RPBE//rev-vdW-DF2 run on SiCl4 on the Si-terminated (111) surface of NiSi2 precovered with 15.6 Ni/nm², periodic surface cell of 1.15 square nanometres (remark: the same calculation in rev-vdW-DF2 missed its lab check on clean surfaces) finished: adsorption energy (negative if bound) = 0.31 eV
RPBE-D3//r2SCAN+rVV10 run on CH4 on amorphous Si3N4 (4.3 F and 4.3 NH per nm²), 0.86 intact molecules per nm² (remark: not checked against measurements; one small patch, and a learned potential made the glass; the surface is metastable, as it has a lower form) finished: adsorption energy (negative if bound) = -0.23 eV